crystal, symmetry, method, mean nearest-neighbour (NN) distance of silicon for a coordination number of 14 [Å], mean nearest-neighbour (NN) distance of germanium for a coordination number of 14 [Å]
Ta3Si2Ge4, "C2, monoclinic", PBEsol, 2.900, 2.905